Ga3Al7Se15 (Cc) | r²SCAN | bulk modulus: 35 GPa